{"formula": "CaPbSn2O6", "sg": "Pmc21", "xc": "HSE", "E_form [eV atom⁻¹]": -1.82}
{"formula": "Sr4CaSi3", "sg": "I4/mcm", "case": "V_Ca (q = 0), Ca-rich limit", "xc": "r²SCAN", "ΔE_f [eV]": 1.77}
{"formula": "NbNF", "sg": "P4/mmm", "xc": "r²SCAN", "elastic shear modulus [GPa]": 123, "E-modulus [GPa]": 314}
{"formula": "Cs5LaBi4Te10", "sg": "C2/m", "xc": "r2SCAN+rVV10", "bulk modulus B_0 [GPa]": 29}
{"formula": "Zn3Al2Sb2Te3", "sg": "C2", "xc": "r2SCAN+rVV10", "ρ [g/cm³]": 5.09, "formation energy ΔE_cp relative to the most competing phases [meV per atom]": 27, "cohesive energy (E_coh) [eV atom⁻¹]": 2.95}
{"formula": "Cs3ErAs2", "sg": "Pccm", "xc": "r²SCAN", "E_form [eV atom⁻¹]": -0.88}
{"formula": "Ca2As7I", "sg": "P2_13", "xc": "HSE", "computed direct band gap [eV]": 1.92}
{"formula": "Ca3LaGdTh3Br24", "sg": "Pm", "xc": "r2SCAN+rVV10", "remark": "the magnetic order is undecided", "max. atomic moment [μB]": 6.99}
{"formula": "NaLiO", "sg": "P4/nmm", "xc": "r²SCAN", "E_form [eV atom⁻¹]": -1.66}
{"formula": "Al2HfO5", "sg": "Cmcm", "xc": "r²SCAN", "E_form [eV atom⁻¹]": -3.42}
{"formula": "Pa2CCl", "sg": "R-3m", "xc": "r2SCAN+rVV10", "remark": "the magnetic order is undecided", "net magnetic moment μ [μB/atom]": 0.06}
{"formula": "Mn2AlN3", "sg": "Cm", "xc": "r2SCAN+rVV10", "max. atomic moment [μB]": 3.73, "saturation magnetization [T]": 0.00, "magnetic energy difference ΔE = E_other − E_FM (lowest-energy other order) [meV per magnetic atom]": -145.4}
{"formula": "Zn3Ga2Sn2SiN8", "sg": "Pc", "case": "(120)-oriented surface", "xc": "r²SCAN", "remark": "may be polar", "surface energy σ [J m⁻²]": 1.67}
{"formula": "Ti3CO3", "sg": "P2_1/m", "case": "(001)-oriented surface", "xc": "r²SCAN", "work function φ [eV]": 3.59}
{"formula": "Ni6Sc2O9", "sg": "P-31m", "case": "(2-1-12)-oriented surface", "xc": "r2SCAN+U", "surface energy σ [J m⁻²]": 1.08}
{"formula": "NaGdOs3Si3", "sg": "P4/nmm", "xc": "a learned potential, on slabs that it relaxed and DFT didn't", "⟨γ⟩_Wulff (MLIP-relaxed slabs, not DFT-relaxed) [J m⁻²]": 0.79, "area fraction of the dominant facet family in the Wulff shape (MLIP-relaxed slabs, no DFT relaxation) [%]": 76, "flatness of the equilibrium crystal shape from slabs relaxed with a machine-learning potential rather than DFT": 6.15, "elongation of the equilibrium crystal shape from slabs relaxed with a machine-learned potential rather than DFT": 1, "Wulff particle sphericity Ψ (surface slabs relaxed by a machine-learning force field, not DFT)": 0.57}